Calculated properties

Q: What does LDA give for CoMg5O6 (space group P3m1, no. 156)?
A: The largest atomic spin magnetic moment is 2.359 μ_B.